Relaxed structures from a DFT study of interstitial Be at the perfect basal screw dislocation in GaN (P63mc)

They can include metastable forms and reference structures, such as a clean host or a free molecule. Learned potentials proposed many of the starting structures, and made any amorphous part.

The defect in the dipole's cell (BeGa288N288), relaxed in r2SCAN:
577
Lattice="16.6421 -15.5336 1.5917 16.5744 15.5336 -1.592 0 0 12.7345" pbc="T T T"
N 23.265 7.469 -0.719
Ga 10.373 8.058 -0.608
N 21.408 4.912 -0.47
N 12.213 7.431 -0.465
Ga 21.428 8.108 -0.546
N 21.438 10.057 -0.506
Ga 12.221 10.653 -0.455
Ga 12.219 5.484 -0.422
Ga 17.731 5.512 -0.365
N 17.739 7.461 -0.428
Ga 15.899 8.088 -0.404
N 15.908 10.037 -0.386
Ga 17.743 10.684 -0.394
N 15.898 4.861 -0.339
N 17.745 12.633 -0.308
Ga 15.908 13.266 -0.265
N 12.201 2.254 -0.207
N 17.713 2.274 -0.214
Ga 15.882 2.911 -0.192
Ga 17.73 0.324 0.017
N 15.908 -0.324 0.083
Ga 23.071 0.451 0.071
Ga 12.237 0.31 0.153
N 3.862 2.279 0.225
Ga 29.758 2.915 0.247
Ga 15.93 -2.273 0.267
N 12.247 -2.92 0.369
Ga 21.461 -2.244 0.386
N 10.429 -0.327 0.362
N 25.989 2.258 0.422
Ga 10.415 -2.27 0.519
N 10.407 -5.488 0.643
Ga 7.607 2.902 0.569
N 7.609 4.85 0.625
Ga 26.045 5.524 0.626
Ga 23.326 -4.797 0.722
N 23.332 -2.804 0.779
Ga 6.703 -4.838 0.925
Ga 24.176 2.953 0.882
N 24.214 4.903 0.903
Ga 24.2 8.1 0.858
N 27.03 -5.533 0.974
N 6.694 -2.885 0.958
Ga 9.441 5.479 0.972
N 9.432 7.43 0.971
Ga 27.034 -2.303 1.121
Ga 20.486 5.539 1.127
N 20.498 7.483 1.06
Ga 13.139 8.071 1.133
N 13.149 10.017 1.136
Ga 20.507 10.688 1.105
Ga 4.859 -2.265 1.177
N 27.074 -0.345 1.236
N 9.391 2.242 1.235
N 13.144 4.848 1.19
N 18.654 4.879 1.228
Ga 14.977 5.496 1.242
N 14.98 7.445 1.187
Ga 18.658 8.105 1.158
N 18.667 10.052 1.187
Ga 14.982 10.671 1.207
N 28.872 -2.931 1.25
Ga 6.646 0.353 1.324
N 20.461 2.29 1.264
N 14.985 12.62 1.306
Ga 18.665 13.271 1.292
N 4.842 -0.315 1.404
N 14.962 2.264 1.416
Ga 13.129 2.902 1.374
Ga 18.634 2.928 1.353
N 32.549 -0.32 1.517
Ga 1.157 0.331 1.515
Ga 28.893 0.308 1.467
N 18.635 -0.318 1.639
Ga 20.448 0.334 1.552
Ga 14.987 0.315 1.662
N 15.015 -13.261 1.762
Ga 18.681 -12.608 1.776
N 13.168 -0.329 1.76
N 28.802 2.259 1.82
N 18.696 -10.658 1.929
Ga 15.017 -10.031 1.941
N 15.009 -2.914 1.877
Ga 13.171 -2.277 1.934
Ga 18.693 -2.267 1.87
Ga 9.446 0.314 1.947
Ga 4.794 2.93 1.855
N 13.18 -10.672 2.012
Ga 20.534 -10.016 2.011
N 15.01 -8.082 1.997
Ga 18.696 -7.437 2.013
N 18.703 -5.487 1.988
Ga 15.011 -4.863 1.981
N 20.536 -2.893 1.99
N 6.59 2.244 2.037
Ga 26.984 2.961 1.983
N 20.536 -8.068 2.102
Ga 13.17 -7.447 2.065
N 13.173 -5.5 2.067
Ga 20.543 -4.843 2.071
N 9.467 -8.065 2.23
Ga 9.475 -4.852 2.249
N 9.465 -2.903 2.154
N 26.987 4.884 2.184
Ga 6.662 5.488 2.209
Ga 24.235 -7.453 2.328
N 24.246 -5.497 2.323
Ga 23.162 0.473 2.424
N 7.635 -5.48 2.494
Ga 7.644 -2.253 2.54
Ga 24.334 -2.279 2.474
Ga 23.272 5.506 2.522
N 23.269 7.462 2.469
Ga 26.103 -4.918 2.56
N 23.221 2.427 2.571
N 10.386 4.841 2.602
Ga 10.375 8.05 2.581
Ga 21.433 8.106 2.639
N 26.134 -2.999 2.669
N 21.414 4.918 2.714
N 12.217 7.429 2.72
N 21.439 10.056 2.679
Ga 12.232 10.635 2.732
N 3.927 -2.895 2.768
N 7.692 -0.311 2.759
Ga 26.295 0.419 2.784
Ga 10.374 2.898 2.825
Ga 21.39 2.974 2.806
N 15.898 4.862 2.844
Ga 12.221 5.483 2.762
Ga 17.731 5.514 2.816
N 17.738 7.462 2.755
Ga 15.898 8.088 2.779
N 15.906 10.037 2.795
Ga 17.741 10.684 2.788
Ga 29.79 -2.279 2.873
N 17.741 12.633 2.874
Ga 15.903 13.263 2.914
Ga 3.906 0.344 3.046
N 12.202 2.254 2.978
N 17.712 2.277 2.969
Ga 15.881 2.914 2.991
N 24.64 -0.471 3.079
N 2.086 -0.314 3.076
N 29.762 -0.33 3.08
Ga 31.593 0.316 3.122
N 21.453 -0.29 3.181
Ga 17.721 0.329 3.205
N 17.759 -13.256 3.348
N 15.905 -0.324 3.271
Ga 12.239 0.31 3.34
Ga 15.925 -12.62 3.373
N 3.861 2.278 3.408
Ga 29.717 2.885 3.44
N 15.934 -10.67 3.523
Ga 17.771 -10.025 3.527
N 17.766 -2.907 3.471
Ga 15.928 -2.273 3.452
N 10.43 -0.327 3.547
N 21.461 -10.654 3.605
Ga 12.255 -10.031 3.625
N 17.772 -8.075 3.599
Ga 15.93 -7.447 3.59
N 15.934 -5.497 3.577
Ga 17.773 -4.857 3.568
N 12.247 -2.922 3.554
Ga 21.497 -2.238 3.571
N 26.043 2.268 3.581
N 12.242 -8.084 3.665
Ga 21.464 -7.446 3.713
N 21.471 -5.497 3.683
Ga 12.246 -4.869 3.665
Ga 10.416 -2.27 3.703
Ga 10.401 -7.447 3.814
N 10.406 -5.496 3.83
Ga 7.607 2.9 3.753
N 7.61 4.849 3.81
Ga 26.055 5.486 3.832
N 23.303 -8.092 3.9
Ga 23.31 -4.876 3.907
N 23.302 -2.931 3.984
Ga 24.205 8.092 4.042
Ga 6.704 -4.84 4.11
N 6.693 -2.887 4.143
Ga 24.227 2.927 4.066
N 24.218 4.879 4.106
N 27.035 -5.541 4.17
Ga 9.443 5.473 4.158
N 9.436 7.423 4.16
N 20.498 7.482 4.245
Ga 27.071 -2.353 4.289
Ga 20.486 5.54 4.307
Ga 13.142 8.067 4.321
Ga 18.658 8.104 4.341
N 13.154 10.012 4.328
Ga 20.507 10.687 4.288
N 28.898 -2.955 4.443
Ga 4.858 -2.266 4.36
N 27.009 -0.417 4.412
N 9.391 2.242 4.418
N 20.457 2.298 4.438
N 13.146 4.847 4.375
N 18.655 4.882 4.412
Ga 14.98 5.495 4.428
N 14.983 7.444 4.372
N 18.666 10.052 4.369
Ga 14.986 10.667 4.393
Be 25.355 -0.397 4.529
Ga 6.645 0.352 4.508
Ga 18.626 2.934 4.534
N 14.995 12.616 4.493
Ga 18.664 13.271 4.473
N 4.842 -0.316 4.586
N 14.966 2.265 4.602
Ga 13.132 2.902 4.559
N 32.539 -0.322 4.683
Ga 1.149 0.329 4.69
Ga 28.775 0.272 4.72
Ga 20.449 0.353 4.69
N 18.656 -0.318 4.808
N 14.987 -13.268 4.946
N 13.173 -0.329 4.946
Ga 14.994 0.316 4.851
Ga 18.679 -12.611 4.959
Ga 18.696 -2.27 5.049
N 28.782 2.226 5.031
Ga 4.794 2.928 5.039
N 18.695 -10.661 5.112
Ga 15.002 -10.042 5.127
N 15.008 -2.915 5.063
Ga 13.171 -2.277 5.119
Ga 9.444 0.314 5.129
N 13.163 -10.694 5.199
Ga 20.532 -10.022 5.197
N 15.004 -8.09 5.182
Ga 18.694 -7.439 5.197
N 18.7 -5.488 5.173
Ga 15.009 -4.864 5.166
Ga 20.541 -4.851 5.248
N 20.537 -2.895 5.163
N 6.59 2.243 5.22
Ga 26.94 2.811 5.235
N 20.533 -8.075 5.29
Ga 13.164 -7.456 5.254
N 13.172 -5.506 5.253
N 9.465 -2.905 5.337
N 9.469 -8.092 5.42
Ga 9.475 -4.855 5.433
N 26.967 4.794 5.396
Ga 6.662 5.485 5.394
Ga 24.241 -7.463 5.519
N 24.256 -5.508 5.522
Ga 24.28 -2.422 5.64
N 7.637 -5.487 5.678
Ga 7.643 -2.254 5.724
N 23.193 2.325 5.734
Ga 23.267 5.511 5.703
N 23.267 7.46 5.652
Ga 26.116 -4.915 5.76
N 24.516 -0.503 5.82
N 10.387 4.838 5.787
Ga 10.377 8.05 5.769
Ga 21.431 8.106 5.823
N 26.138 -2.976 5.88
N 7.691 -0.312 5.942
N 21.415 4.909 5.896
Ga 12.221 5.481 5.947
N 12.218 7.427 5.905
N 17.74 7.46 5.94
N 21.438 10.055 5.862
Ga 12.231 10.641 5.919
N 3.926 -2.896 5.951
Ga 22.996 0.474 5.961
Ga 10.374 2.896 6.008
Ga 21.358 2.981 5.988
N 15.902 4.86 6.029
Ga 17.735 5.512 6.004
Ga 15.9 8.087 5.964
N 15.909 10.036 5.981
Ga 17.744 10.684 5.973
Ga 29.801 -2.29 6.064
N 17.746 12.633 6.059
Ga 15.909 13.265 6.1
Ga 3.904 0.343 6.227
N 12.201 2.254 6.16
N 17.724 2.276 6.155
Ga 15.888 2.911 6.177
N 2.082 -0.313 6.252
N 29.789 -0.343 6.254
Ga 31.609 0.317 6.291
N 21.38 -0.329 6.367
Ga 17.757 0.328 6.396
N 17.753 -13.258 6.528
Ga 15.918 -12.623 6.548
N 15.93 -0.321 6.455
Ga 12.236 0.31 6.521
Ga 15.931 -2.272 6.635
N 3.86 2.277 6.59
Ga 29.73 2.901 6.612
N 15.932 -10.674 6.703
Ga 17.769 -10.027 6.708
N 12.245 -2.924 6.737
N 17.771 -2.902 6.655
N 10.428 -0.327 6.729
N 21.461 -10.657 6.79
Ga 12.226 -10.062 6.813
N 12.23 -8.104 6.85
N 17.77 -8.077 6.782
Ga 15.929 -7.448 6.771
N 15.936 -5.498 6.76
Ga 12.244 -4.87 6.847
Ga 17.774 -4.854 6.753
Ga 21.474 -2.287 6.763
Ga 21.463 -7.447 6.897
N 21.468 -5.494 6.867
Ga 10.414 -2.27 6.886
N 25.939 2.248 6.901
Ga 7.607 2.901 6.937
Ga 10.396 -7.452 6.998
N 10.404 -5.501 7.013
N 7.61 4.849 6.995
Ga 26.036 5.477 7.005
N 23.301 -8.096 7.086
Ga 23.309 -4.889 7.106
Ga 25.664 0.319 7.058
N 23.285 -2.935 7.176
Ga 24.202 8.095 7.226
Ga 6.704 -4.842 7.292
N 6.693 -2.888 7.325
Ga 24.146 2.921 7.331
N 24.184 4.861 7.288
Ga 9.444 5.474 7.343
N 9.437 7.423 7.345
N 27.039 -5.542 7.363
N 20.5 7.475 7.429
Ga 4.858 -2.266 7.543
Ga 27.078 -2.3 7.531
Ga 20.492 5.531 7.502
Ga 13.141 8.069 7.505
Ga 18.66 8.102 7.525
N 13.155 10.014 7.513
Ga 20.508 10.688 7.472
N 28.899 -2.95 7.631
N 9.391 2.242 7.603
N 20.481 2.291 7.632
N 13.145 4.848 7.559
N 18.66 4.876 7.597
Ga 14.978 5.495 7.61
N 14.981 7.443 7.555
N 18.669 10.05 7.553
Ga 14.987 10.669 7.578
Ga 6.645 0.352 7.69
Ga 13.13 2.902 7.741
Ga 18.641 2.926 7.724
N 14.998 12.618 7.679
Ga 18.667 13.272 7.657
N 4.841 -0.316 7.767
N 14.962 2.264 7.781
N 27.174 -0.387 7.911
N 32.547 -0.319 7.862
Ga 1.156 0.331 7.871
Ga 28.91 0.323 7.887
N 18.698 -0.309 8.008
Ga 14.989 0.316 8.025
Ga 20.52 0.356 7.965
N 14.994 -13.267 8.128
Ga 18.678 -12.61 8.139
N 13.169 -0.33 8.124
N 15.007 -2.917 8.243
Ga 18.693 -2.263 8.238
N 28.807 2.271 8.208
Ga 4.794 2.93 8.221
N 18.695 -10.661 8.294
Ga 15.006 -10.037 8.305
Ga 15.008 -4.866 8.347
Ga 13.171 -2.278 8.3
Ga 9.444 0.314 8.313
N 13.17 -10.683 8.378
Ga 20.532 -10.021 8.38
N 15.005 -8.086 8.364
Ga 13.163 -7.458 8.429
Ga 18.695 -7.439 8.38
N 13.171 -5.508 8.432
N 18.7 -5.489 8.356
Ga 20.539 -4.851 8.439
N 20.529 -2.893 8.356
N 6.589 2.243 8.403
Ga 26.973 2.912 8.429
N 20.533 -8.073 8.475
N 9.464 -2.905 8.52
N 9.46 -8.099 8.601
Ga 9.474 -4.853 8.615
N 26.98 4.857 8.572
Ga 6.662 5.487 8.579
Ga 24.243 -7.466 8.705
N 24.259 -5.516 8.703
Ga 24.327 -2.271 8.749
N 24.607 -0.351 8.668
N 23.267 7.464 8.836
N 7.636 -5.486 8.861
Ga 26.106 -4.902 8.941
Ga 7.643 -2.253 8.906
Ga 23.263 5.516 8.896
N 23.202 2.271 8.994
N 10.386 4.84 8.972
Ga 10.373 8.06 8.953
Ga 21.43 8.108 9.007
N 21.438 10.057 9.046
N 26.127 -2.971 9.07
N 3.928 -2.895 9.135
N 7.69 -0.311 9.124
N 21.421 4.893 9.087
Ga 12.219 5.485 9.131
N 12.214 7.432 9.089
N 17.739 7.459 9.122
Ga 15.9 8.087 9.147
Ga 12.228 10.645 9.1
Ga 29.806 -2.277 9.248
Ga 10.374 2.897 9.193
Ga 21.393 2.946 9.202
N 15.899 4.861 9.211
Ga 17.731 5.511 9.185
N 15.91 10.036 9.164
Ga 17.745 10.683 9.156
N 17.749 12.632 9.242
N 12.201 2.254 9.344
N 17.712 2.275 9.33
Ga 15.914 13.264 9.285
N 2.087 -0.312 9.435
Ga 3.908 0.344 9.41
Ga 15.881 2.913 9.356
N 29.837 -0.328 9.458
Ga 31.645 0.323 9.487
N 15.909 -0.325 9.627
N 21.472 -0.312 9.596
Ga 17.728 0.327 9.563
Ga 26.175 0.277 9.601
N 17.758 -13.256 9.711
Ga 15.925 -12.619 9.728
Ga 12.237 0.31 9.704
Ga 23.252 0.403 9.676
N 17.765 -2.909 9.834
Ga 15.928 -2.274 9.817
N 3.862 2.278 9.774
Ga 29.752 2.914 9.798
N 15.934 -10.669 9.884
Ga 17.771 -10.025 9.89
N 15.934 -5.497 9.943
Ga 17.773 -4.857 9.936
N 12.246 -2.923 9.92
Ga 21.483 -2.269 9.946
N 10.429 -0.327 9.912
N 21.462 -10.654 9.974
Ga 12.244 -10.039 9.991
N 12.237 -8.089 10.032
N 17.771 -8.076 9.965
Ga 15.93 -7.446 9.953
N 21.481 -5.488 10.046
Ga 12.245 -4.87 10.028
N 26.026 2.242 10.024
Ga 21.47 -7.439 10.079
Ga 10.415 -2.27 10.069
Ga 7.607 2.9 10.121
Ga 10.397 -7.45 10.175
N 10.405 -5.498 10.193
N 7.609 4.848 10.178
Ga 26.05 5.51 10.19
N 23.303 -8.094 10.272
Ga 23.319 -4.843 10.263
N 23.31 -2.886 10.283
Ga 24.202 8.102 10.41
N 27.031 -5.528 10.547
Ga 6.703 -4.839 10.475
N 6.693 -2.886 10.509
Ga 24.206 2.939 10.495
N 24.216 4.885 10.464
Ga 9.439 5.479 10.524
N 9.427 7.429 10.524
N 20.497 7.477 10.608
Ga 4.858 -2.265 10.727
Ga 27.062 -2.316 10.709
N 13.145 4.848 10.742
Ga 20.485 5.533 10.678
N 14.98 7.445 10.739
Ga 13.14 8.073 10.688
Ga 18.658 8.102 10.708
N 13.153 10.02 10.695
N 18.668 10.05 10.738
Ga 20.507 10.689 10.656
N 28.891 -2.943 10.811
N 9.391 2.241 10.786
N 20.441 2.283 10.808
N 18.651 4.879 10.778
Ga 14.978 5.496 10.794
Ga 14.987 10.668 10.76
Ga 18.666 13.272 10.843
Ga 6.645 0.353 10.875
Ga 13.13 2.902 10.925
Ga 18.622 2.928 10.903
N 14.998 12.616 10.86
N 27.154 -0.387 11.038
N 4.84 -0.315 10.953
N 14.964 2.264 10.965
N 32.568 -0.32 11.057
Ga 1.17 0.333 11.059
Ga 20.437 0.338 11.108
Ga 28.925 0.315 11.076
N 18.627 -0.323 11.164
Ga 14.99 0.315 11.21
N 15.012 -13.261 11.313
Ga 18.682 -12.607 11.322
N 13.169 -0.329 11.308
N 15.008 -2.915 11.428
Ga 18.694 -2.269 11.415
N 28.828 2.265 11.389
Ga 4.794 2.93 11.405
N 18.698 -10.657 11.477
Ga 15.014 -10.031 11.489
N 15.008 -8.082 11.548
N 18.701 -5.491 11.539
Ga 15.01 -4.863 11.531
N 20.532 -2.915 11.527
Ga 13.171 -2.277 11.483
Ga 9.444 0.314 11.497
N 13.177 -10.672 11.562
Ga 20.535 -10.014 11.564
Ga 13.168 -7.449 11.614
Ga 18.696 -7.439 11.563
N 13.172 -5.501 11.617
Ga 20.543 -4.855 11.618
N 24.339 -0.294 11.607
N 6.589 2.243 11.588
Ga 26.996 2.918 11.58
N 20.538 -8.064 11.66
N 9.465 -2.903 11.703
N 26.991 4.864 11.748
N 9.466 -8.075 11.786
Ga 9.475 -4.851 11.797
Ga 6.661 5.489 11.759
Ga 24.235 -7.443 11.887
N 24.242 -5.483 11.882
Ga 24.268 -2.215 11.892
N 7.636 -5.48 12.044
Ga 26.087 -4.878 12.119
Ga 7.643 -2.252 12.09
N 23.173 2.35 12.096
Ga 23.26 5.517 12.069
N 26.079 -2.934 12.238
N 10.385 4.842 12.153
N 3.928 -2.894 12.319
N 7.691 -0.311 12.308
Ga 29.806 -2.285 12.428
Ga 10.374 2.899 12.376
Ga 21.371 2.966 12.354
Ga 26.02 0.33 12.485
N 2.087 -0.312 12.628
N 29.85 -0.338 12.631
Ga 3.907 0.344 12.598
N 21.279 -0.343 12.689
Ga 31.654 0.324 12.67
N 17.766 -13.254 12.896
Ga 15.935 -12.615 12.915
N 17.77 -2.906 13.02
N 15.938 -10.666 13.069
Ga 17.775 -10.023 13.075
N 17.773 -8.074 13.149
Ga 15.932 -7.444 13.138
N 15.936 -5.495 13.127
Ga 17.776 -4.855 13.119
N 21.462 -10.654 13.156
Ga 12.253 -10.03 13.176
N 12.241 -8.081 13.216
N 21.489 -5.467 13.237
Ga 12.248 -4.865 13.213
Ga 21.474 -7.425 13.266
Ga 10.403 -7.436 13.36
N 23.302 -8.092 13.45
